Calculated properties

## palladium monogermanide (PdGe) (P2$_{1}$3)
LDA (VWN) results
remark: doubtful: the average over energy may be far from the value at the Fermi level itself, and can even change the other way
DOS within ~0.2 eV of E$_{F}$: 0.292 states/eV per atom

## LuCuAl (P63/mmc)
r2SCAN results
DOS within ~0.2 eV of E$_{F}$: 0.496 states/eV per atom
ħω_p (directional average): 5.706 eV
free-carrier plasma energy in the ab plane: 4.746 eV
c-axis unscreened plasma energy: 7.256 eV
⟨ρλ⟩ (orientational average): 10.86 10⁻¹⁶ Ω m²
basal-plane resistivity scaling figure of merit (ρ$_{0λ}$): 15.28 10⁻¹⁶ Ω m²

## Al$_{2}$PtBa (R-3m)
r2SCAN results
DOS within ~0.2 eV of E$_{F}$: 0.681 states/eV per atom
average Fermi velocity: 4.623 10⁵ m/s
ħω_p (directional average): 4.755 eV
free-carrier plasma energy in the ab plane: 5.587 eV
c-axis unscreened plasma energy: 2.324 eV
⟨ρλ⟩ (orientational average): 13.41 10⁻¹⁶ Ω m²

## LaCa$_{2}$P$_{2}$ (R-3m)
LDA (VWN) results
DOS within ~0.2 eV of E$_{F}$: 0.390 states/eV per atom

## In$_{2}$Zn (I4/mcm)
HSE06 results
DOS within ~0.2 eV of E$_{F}$: 0.370 states/eV per atom

## Hf2Si (I4/mcm)
TM results
DOS within ~0.2 eV of E$_{F}$: 0.387 states/eV per atom

## IrRhMo$_{2}$ (Pmmm)
rSCAN results
remark: doubtful
DOS within ~0.2 eV of E$_{F}$: 0.458 states/eV per atom

## SnIrCa (P4/nmm), biaxial ε$_{∥}$ = +3%, (001) plane
TASK results
DOS within ~0.2 eV of E$_{F}$: 0.526 states/eV per atom